First-principles data

Calculations on CdSc4Ir2 in R-3m with MACE-MPA-0 (machine-learned potential) yield an elastic constant C44 of 42.39 GPa, a Poisson's ratio (Hill average) of 0.364, a longitudinal speed of sound in a polycrystal of 4.186 km/s, a transverse speed of sound in a polycrystal of 1.938 km/s and an elastic Debye temperature of 239.5 K. With PBEsol+DMFT, we obtain for Hf2MoCo6Al3 in P4/mmm (+3.6% biaxial strain in the (001) plane, other dimensions held) a largest lasting moment of a d shell in the paramagnet of 0.781 μB, a largest instantaneous moment of a d shell of 1.830 μB and a mass enhancement of the quasiparticles of 1.912. With DFT-HSE06, we obtain for AgAlTiTe4 in I-4 (remark: doubtful: it includes the strain energy of another functional's geometry) a formation energy of -0.48 eV/atom. With PBEsol+SOC, we obtain for tetragonal CoNi₁₂Cu₃ intermetallic in #123 a density of states within about 0.4 eV of the Fermi level of 1.407 states/eV per atom, a largest spin moment on one atom of 1.731 μB and a largest orbital moment on one atom, in size of 0.078 μB.